First-principles data

Within PBEsol, the (100) surface of Fe2B5C7 in Amm2 (no spin) is found to have a surface energy of 2.02 J/m².